Relaxed structures from a DFT study of Ti on Ga's site at the As core of the Lomer edge dislocation in GaAs (F-43m)

They can include metastable forms and reference structures, such as a clean host or a free molecule. Learned potentials proposed many of the starting structures, and made any amorphous part.

The defect in the dipole's cell (As280Ga279Ti, charge +1, net moment 1.6 μB), relaxed in r2SCAN:
560
Lattice="19.9079 -20.1493 -2.0116 19.9108 20.1493 1.9971 0 0 16.0337" pbc="T T T"
Ga 19.954 -18.002 -0.009
As 22.047 -16.566 -0.011
As 18.081 -16.505 -0.01
Ga 20.445 -12.25 -0.01
Ga 24.435 -12.289 -0.012
Ga 16.55 -12.141 -0.009
Ga 12.635 -11.976 -0.007
As 26.512 -10.892 -0.013
As 18.536 -10.754 -0.009
As 22.458 -10.815 -0.011
As 10.618 -10.671 -0.005
As 14.641 -10.676 -0.008
Ga 8.627 -6.674 -0.003
Ga 12.602 -6.674 -0.008
Ga 16.506 -6.564 -0.009
Ga 20.375 -6.479 -0.01
Ga 24.384 -6.471 -0.01
Ga 28.469 -6.399 -0.013
Ga 32.586 -6.399 -0.013
As 10.617 -5.364 -0.004
As 6.722 -5.225 -0.002
As 14.509 -5.224 -0.007
As 18.362 -5.038 -0.008
As 22.322 -5.029 -0.009
As 26.361 -4.976 -0.007
As 34.693 -4.977 -0.009
As 30.527 -4.893 0.049
Ga 9.395 -1.242 -0.005
Ga 11.829 -1.244 -0.003
Ga 5.55 -0.825 -0.003
Ga 15.678 -0.825 -0.007
Ga 1.542 -0.743 -0.003
Ga 19.691 -0.744 -0.009
Ga 23.721 -0.697 -0.012
Ga 37.334 -0.696 -0.018
Ga 27.773 -0.6 -0.013
Ga 33.284 -0.6 -0.015
As 19.56 -19.402 1.996
Ga 18.296 -15.092 1.996
Ga 22.261 -15.143 1.994
As 20.333 -13.672 1.994
As 24.349 -13.742 1.993
As 16.478 -13.517 1.996
Ga 18.538 -9.361 1.995
Ga 22.461 -9.37 1.993
Ga 26.5 -9.404 1.993
Ga 10.617 -9.329 1.999
Ga 14.634 -9.331 1.996
As 8.607 -8.015 2.002
As 12.628 -8.015 1.997
As 16.584 -7.932 1.996
As 20.477 -7.901 1.995
As 24.468 -7.932 1.993
As 28.51 -7.893 1.993
Ga 10.61 -4.033 1.999
Ga 6.838 -3.864 2.002
Ga 14.388 -3.864 1.997
Ga 18.162 -3.627 1.996
Ga 22.124 -3.6 1.995
Ga 26.192 -3.513 1.993
Ga 34.863 -3.513 1.991
Ti 30.529 -3.223 1.992
As 8.788 -2.517 1.998
As 12.439 -2.518 2.003
As 5.116 -2.215 2.002
As 16.113 -2.214 1.998
As 20.047 -2.147 1.997
As 24.042 -2.114 1.995
As 37.012 -2.114 1.989
As 28.165 -1.981 1.993
As 32.891 -1.98 1.991
Ga 8.184 1.905 2
Ga 13.043 1.904 2
Ga 4.056 2.096 2.002
Ga 17.176 2.094 1.998
Ga 21.19 2.146 1.997
Ga 25.124 2.217 1.996
Ga 35.933 2.218 1.989
Ga 28.797 2.681 1.993
Ga 32.259 2.681 1.992
As 10.616 3.101 2
As 6.242 3.463 1.999
As 14.99 3.458 2.001
As 19.096 3.58 1.999
As 23.064 3.642 1.997
As 26.774 3.935 1.994
As 34.282 3.935 1.99
As 30.528 4.281 1.992
Ga 8.602 7.712 1.999
Ga 12.634 7.712 1.999
Ga 16.709 7.857 1.999
Ga 20.699 7.897 1.999
Ga 24.595 8.008 1.996
Ga 28.512 8.173 1.993
As 10.618 9.234 1.999
As 14.632 9.256 1.999
As 18.686 9.331 2
As 22.608 9.394 1.997
As 26.505 9.473 1.996
Ga 24.637 13.584 1.996
Ga 16.763 13.678 2
Ga 20.77 13.669 1.998
As 18.823 15.12 1.997
As 22.781 15.11 1.996
As 30.528 -4.893 3.936
Ga 19.953 -18.003 4.001
As 22.046 -16.566 3.998
As 18.08 -16.506 4.002
Ga 24.435 -12.289 3.998
Ga 20.445 -12.25 3.999
Ga 16.55 -12.141 4
Ga 12.634 -11.976 4.002
As 26.512 -10.892 3.998
As 18.536 -10.754 4
As 22.458 -10.815 3.998
As 10.618 -10.671 4.003
As 14.641 -10.676 4
Ga 8.627 -6.673 4.006
Ga 12.602 -6.674 4.001
Ga 16.506 -6.564 4
Ga 20.375 -6.479 3.999
Ga 24.384 -6.47 3.996
Ga 28.47 -6.398 3.998
Ga 32.586 -6.399 3.998
As 10.617 -5.364 4.004
As 6.722 -5.225 4.006
As 14.509 -5.224 4.002
As 18.362 -5.038 4
As 22.322 -5.029 3.999
As 26.361 -4.976 3.994
As 34.693 -4.977 3.991
Ga 9.395 -1.243 4.003
Ga 11.829 -1.244 4.005
Ga 5.55 -0.825 4.006
Ga 15.678 -0.825 4.002
Ga 1.542 -0.743 4.008
Ga 19.691 -0.743 4.002
Ga 23.721 -0.697 4.002
Ga 37.334 -0.696 3.996
Ga 27.773 -0.601 4
Ga 33.284 -0.599 3.998
As 7.747 0.524 4.003
As 13.483 0.521 4.006
As 3.677 0.694 4.006
As 17.555 0.692 4.003
As 21.583 0.747 4.002
As 25.602 0.834 4.006
As 35.454 0.836 3.999
As 29.28 1.34 3.996
As 31.776 1.34 3.995
Ga 10.617 4.629 4.005
Ga 6.405 4.906 4.004
Ga 14.827 4.903 4.005
Ga 18.882 5.003 4.004
Ga 22.849 5.056 4.003
Ga 26.682 5.307 3.998
Ga 34.375 5.307 3.995
Ga 30.529 5.579 3.996
As 8.583 6.207 4.004
As 12.652 6.207 4.004
As 16.793 6.403 4.005
As 20.811 6.474 4.004
As 24.667 6.632 4
As 28.519 6.84 3.998
As 32.538 6.84 3.995
Ga 10.619 10.737 4.004
Ga 14.646 10.744 4.004
Ga 18.684 10.777 4.004
Ga 22.607 10.787 4.002
Ga 26.511 10.818 4
As 16.677 12.215 4.003
As 20.667 12.246 4.002
As 24.56 12.216 4.001
As 12.636 12.256 4.004
Ga 19.022 16.549 4.002
Ga 22.979 16.521 4.001
As 21.097 18.002 4
As 19.553 -19.404 6.004
Ga 18.296 -15.092 6.005
Ga 22.261 -15.143 6.003
As 20.333 -13.672 6.003
As 24.349 -13.742 6.002
As 16.478 -13.517 6.005
Ga 18.538 -9.361 6.004
Ga 22.461 -9.369 6.001
Ga 26.501 -9.402 6.002
Ga 10.617 -9.329 6.007
Ga 14.634 -9.331 6.004
As 8.607 -8.015 6.01
As 12.628 -8.015 6.005
As 16.584 -7.932 6.004
As 20.477 -7.901 6.003
As 24.469 -7.931 6.001
As 28.51 -7.888 6.004
Ga 10.61 -4.034 6.008
Ga 6.838 -3.865 6.011
Ga 14.389 -3.864 6.005
Ga 18.166 -3.627 6.004
Ga 22.135 -3.598 6.003
Ga 26.225 -3.523 5.998
Ga 34.832 -3.523 5.996
Ga 30.529 -3.368 5.961
As 8.787 -2.517 6.007
As 12.439 -2.518 6.011
As 5.115 -2.216 6.01
As 16.115 -2.215 6.006
As 20.053 -2.148 6.005
As 24.061 -2.118 6.003
As 36.992 -2.118 5.997
As 28.219 -2.02 5.99
As 32.837 -2.02 5.988
Ga 8.184 1.905 6.008
Ga 13.043 1.904 6.009
Ga 4.055 2.096 6.011
Ga 17.177 2.094 6.007
Ga 21.191 2.145 6.007
Ga 25.125 2.214 6.012
Ga 35.932 2.216 6.006
Ga 28.796 2.683 5.997
Ga 32.26 2.682 5.996
As 10.616 3.101 6.009
As 6.242 3.462 6.008
As 14.99 3.458 6.01
As 19.097 3.58 6.009
As 23.065 3.642 6.008
As 26.773 3.935 6.003
As 34.283 3.935 5.999
As 30.528 4.281 6.001
Ga 8.602 7.712 6.009
Ga 12.634 7.712 6.009
Ga 16.709 7.858 6.009
Ga 20.699 7.897 6.008
Ga 24.595 8.008 6.005
Ga 28.512 8.173 6.002
As 10.618 9.234 6.009
As 14.632 9.256 6.009
As 18.686 9.331 6.008
As 22.609 9.394 6.006
As 26.505 9.473 6.004
Ga 24.637 13.584 6.005
Ga 16.763 13.678 6.006
Ga 20.77 13.669 6.007
As 18.823 15.12 6.006
As 22.781 15.11 6.005
Ga 19.95 -18.004 8.008
As 22.044 -16.567 8.006
As 18.074 -16.51 8.007
Ga 24.436 -12.288 8.006
Ga 20.446 -12.249 8.007
Ga 16.55 -12.14 8.008
Ga 12.634 -11.976 8.01
As 26.514 -10.889 8.007
As 18.536 -10.753 8.008
As 22.459 -10.814 8.006
As 10.618 -10.67 8.012
As 14.641 -10.676 8.009
Ga 8.627 -6.674 8.014
Ga 12.602 -6.674 8.009
Ga 16.507 -6.564 8.008
Ga 20.377 -6.478 8.007
Ga 24.385 -6.471 8.006
Ga 28.471 -6.381 8
Ga 32.584 -6.381 8
As 10.617 -5.364 8.012
As 6.722 -5.225 8.014
As 14.51 -5.224 8.01
As 18.363 -5.038 8.008
As 22.325 -5.028 8.007
As 26.361 -4.976 8.004
As 34.694 -4.977 8.002
As 30.528 -4.853 7.989
Ga 9.395 -1.242 8.012
Ga 11.829 -1.244 8.014
Ga 5.548 -0.825 8.014
Ga 15.68 -0.825 8.011
Ga 1.537 -0.744 8.015
Ga 19.696 -0.744 8.009
Ga 23.734 -0.699 8.008
Ga 37.322 -0.699 8.002
Ga 27.827 -0.624 8.002
Ga 33.23 -0.623 8
As 7.745 0.523 8.012
As 13.484 0.521 8.014
As 3.674 0.693 8.014
As 17.558 0.691 8.011
As 21.59 0.745 8.01
As 25.627 0.818 8.008
As 35.43 0.82 8.002
As 29.284 1.346 8.003
As 31.771 1.346 8.002
Ga 10.617 4.629 8.013
Ga 6.405 4.906 8.013
Ga 14.828 4.903 8.014
Ga 18.882 5.003 8.013
Ga 22.849 5.055 8.012
Ga 26.682 5.307 8.007
Ga 34.374 5.308 8.003
Ga 30.529 5.579 8.005
As 8.583 6.208 8.014
As 12.651 6.207 8.014
As 16.794 6.404 8.014
As 20.812 6.474 8.013
As 24.667 6.632 8.009
As 28.519 6.84 8.007
As 32.538 6.84 8.004
Ga 10.619 10.74 8.012
Ga 14.645 10.746 8.014
Ga 18.684 10.778 8.012
Ga 22.607 10.787 8.01
Ga 26.511 10.818 8.008
As 16.677 12.217 8.011
As 20.667 12.246 8.011
As 24.56 12.216 8.009
As 12.636 12.261 8.015
Ga 22.976 16.522 8.009
Ga 19.01 16.552 8.01
As 21.091 18.001 8.008
As 19.552 -19.404 10.012
Ga 18.296 -15.093 10.009
Ga 22.26 -15.144 10.01
As 20.332 -13.672 10.01
As 24.349 -13.742 10.009
As 16.478 -13.517 10.012
Ga 18.538 -9.361 10.012
Ga 22.462 -9.369 10.01
Ga 26.505 -9.395 10.01
Ga 10.617 -9.329 10.016
Ga 14.634 -9.331 10.012
As 8.607 -8.015 10.019
As 12.628 -8.015 10.014
As 16.585 -7.932 10.013
As 20.478 -7.9 10.012
As 24.469 -7.93 10.01
As 28.517 -7.874 10.01
Ga 10.61 -4.033 10.016
Ga 6.837 -3.864 10.019
Ga 14.389 -3.864 10.014
Ga 18.167 -3.627 10.013
Ga 22.138 -3.598 10.012
Ga 26.227 -3.522 10.01
Ga 34.829 -3.523 10.008
Ga 30.529 -3.359 10.009
As 8.787 -2.517 10.015
As 12.439 -2.518 10.019
As 5.114 -2.216 10.018
As 16.116 -2.215 10.015
As 20.054 -2.148 10.013
As 24.064 -2.118 10.012
As 36.989 -2.118 10.006
As 28.227 -2.023 10.01
As 32.828 -2.023 10.008
Ga 8.183 1.905 10.017
Ga 13.044 1.903 10.018
Ga 4.053 2.095 10.019
Ga 17.178 2.094 10.015
Ga 21.194 2.144 10.014
Ga 25.133 2.206 10.013
Ga 35.924 2.207 10.006
Ga 28.795 2.681 10.01
Ga 32.261 2.681 10.008
As 10.616 3.1 10.017
As 6.241 3.462 10.016
As 14.991 3.458 10.018
As 19.099 3.579 10.016
As 23.071 3.637 10.014
As 26.773 3.934 10.011
As 34.283 3.935 10.007
As 30.528 4.279 10.009
Ga 8.603 7.714 10.017
Ga 12.633 7.714 10.017
Ga 16.708 7.859 10.018
Ga 20.698 7.898 10.015
Ga 24.595 8.009 10.013
Ga 28.512 8.173 10.01
As 10.618 9.238 10.018
As 14.631 9.259 10.019
As 18.685 9.332 10.016
As 22.608 9.394 10.014
As 26.505 9.473 10.013
Ga 24.637 13.584 10.013
Ga 16.762 13.677 10.015
Ga 20.768 13.67 10.015
As 18.82 15.121 10.014
As 22.78 15.11 10.013
Ga 19.953 -18.003 12.014
As 22.046 -16.566 12.014
As 18.079 -16.506 12.013
Ga 24.435 -12.288 12.012
Ga 20.446 -12.25 12.014
Ga 16.55 -12.141 12.016
Ga 12.634 -11.976 12.018
As 26.513 -10.889 12.012
As 18.536 -10.754 12.016
As 22.458 -10.814 12.014
As 10.618 -10.671 12.02
As 14.641 -10.676 12.017
Ga 8.627 -6.673 12.023
Ga 12.602 -6.674 12.017
Ga 16.507 -6.564 12.017
Ga 20.377 -6.478 12.016
Ga 24.385 -6.471 12.015
Ga 28.471 -6.381 12.019
Ga 32.584 -6.381 12.018
As 10.617 -5.364 12.021
As 6.722 -5.225 12.023
As 14.51 -5.224 12.019
As 18.363 -5.038 12.017
As 22.325 -5.028 12.016
As 26.361 -4.976 12.016
As 34.693 -4.977 12.014
As 30.528 -4.853 12.029
Ga 9.395 -1.242 12.02
Ga 11.829 -1.244 12.022
Ga 5.548 -0.825 12.023
Ga 15.68 -0.825 12.019
Ga 1.537 -0.744 12.023
Ga 19.696 -0.744 12.017
Ga 23.734 -0.699 12.016
Ga 37.322 -0.699 12.011
Ga 27.827 -0.624 12.019
Ga 33.23 -0.623 12.016
As 7.745 0.523 12.02
As 13.484 0.521 12.023
As 3.674 0.693 12.023
As 17.558 0.691 12.019
As 21.591 0.744 12.018
As 25.626 0.818 12.017
As 35.429 0.82 12.01
As 29.284 1.345 12.016
As 31.771 1.346 12.015
Ga 10.617 4.629 12.021
Ga 6.405 4.906 12.021
Ga 14.827 4.903 12.021
Ga 18.882 5.003 12.02
Ga 22.849 5.055 12.016
Ga 26.682 5.307 12.015
Ga 34.374 5.308 12.011
Ga 30.529 5.579 12.012
As 8.583 6.208 12.021
As 12.651 6.207 12.021
As 16.794 6.403 12.021
As 20.812 6.475 12.019
As 24.667 6.632 12.017
As 28.519 6.84 12.014
As 32.537 6.84 12.011
Ga 10.619 10.745 12.021
Ga 14.641 10.753 12.021
Ga 18.683 10.778 12.02
Ga 22.606 10.787 12.018
Ga 26.511 10.818 12.017
As 16.676 12.218 12.02
As 20.666 12.247 12.019
As 24.56 12.216 12.017
As 12.629 12.275 12.021
Ga 22.975 16.522 12.018
Ga 19.008 16.552 12.018
As 21.089 18.001 12.017
As 19.56 -19.401 14.02
Ga 18.296 -15.092 14.019
Ga 22.261 -15.143 14.018
As 20.333 -13.672 14.018
As 24.349 -13.742 14.017
As 16.478 -13.517 14.021
Ga 18.538 -9.361 14.02
Ga 22.461 -9.369 14.019
Ga 26.501 -9.402 14.017
Ga 10.617 -9.329 14.024
Ga 14.634 -9.331 14.021
As 8.607 -8.015 14.027
As 12.628 -8.015 14.022
As 16.584 -7.932 14.021
As 20.477 -7.901 14.02
As 24.469 -7.931 14.019
As 28.509 -7.888 14.015
Ga 10.61 -4.034 14.025
Ga 6.837 -3.864 14.028
Ga 14.389 -3.864 14.022
Ga 18.166 -3.627 14.021
Ga 22.135 -3.598 14.02
Ga 26.224 -3.523 14.022
Ga 34.831 -3.523 14.02
As 8.787 -2.517 14.023
As 12.439 -2.518 14.028
As 5.114 -2.216 14.027
As 16.115 -2.215 14.023
As 20.053 -2.148 14.022
As 24.061 -2.118 14.021
As 36.992 -2.118 14.015
As 28.219 -2.02 14.03
As 32.837 -2.02 14.028
Ga 8.184 1.905 14.025
Ga 13.043 1.904 14.025
Ga 4.055 2.096 14.026
Ga 17.177 2.094 14.023
Ga 21.191 2.145 14.02
Ga 25.124 2.214 14.012
Ga 35.932 2.215 14.006
Ga 28.796 2.682 14.022
Ga 32.26 2.683 14.021
As 10.616 3.101 14.025
As 6.242 3.462 14.024
As 14.99 3.458 14.026
As 19.097 3.58 14.024
As 23.065 3.642 14.02
As 26.773 3.935 14.019
As 34.283 3.935 14.015
As 30.528 4.281 14.017
Ga 8.603 7.714 14.025
Ga 12.633 7.713 14.025
Ga 16.708 7.859 14.024
Ga 20.699 7.897 14.023
Ga 24.595 8.008 14.021
Ga 28.512 8.173 14.018
As 10.618 9.238 14.024
As 14.631 9.259 14.023
As 18.685 9.332 14.025
As 22.608 9.394 14.022
As 26.505 9.473 14.021
Ga 24.636 13.584 14.022
Ga 16.762 13.677 14.025
Ga 20.768 13.67 14.023
As 18.82 15.12 14.023
As 22.78 15.11 14.022
Ga 30.529 -3.368 14.058
As 7.747 0.524 16.028
As 13.483 0.521 16.031
As 3.677 0.694 16.031
As 17.555 0.692 16.028
As 21.583 0.746 16.026
As 25.602 0.835 16.019
As 35.454 0.836 16.013
As 29.28 1.341 16.022
As 31.775 1.34 16.021
Ga 10.617 4.629 16.029
Ga 6.405 4.906 16.029
Ga 14.827 4.903 16.029
Ga 18.882 5.003 16.028
Ga 22.849 5.056 16.025
Ga 26.682 5.307 16.023
Ga 34.375 5.307 16.019
Ga 30.529 5.579 16.021
As 8.583 6.208 16.028
As 12.651 6.207 16.029
As 16.793 6.404 16.029
As 20.811 6.474 16.028
As 24.667 6.632 16.025
As 28.519 6.84 16.023
As 32.538 6.84 16.02
Ga 10.619 10.74 16.03
Ga 14.645 10.746 16.028
Ga 18.684 10.778 16.029
Ga 22.606 10.787 16.026
Ga 26.511 10.818 16.025
As 16.676 12.217 16.029
As 20.667 12.246 16.027
As 24.56 12.216 16.026
As 12.636 12.261 16.027
Ga 22.976 16.522 16.026
Ga 19.01 16.552 16.027
As 21.091 18.001 16.025
